DFT results

ordered Mg0.5Hg0.5O (R-3m), Cu_Mg, 1/13 substitution by PBEsol -> total spin magnetic moment of the cell 1 μ_B, highest spin moment of any atom 0.624 μ_B
Zr3Co8Ni (Cm) by r²SCAN -> cell length a 8.381 angstrom, b 4.839 angstrom, unit-cell parameter c 8.338 angstrom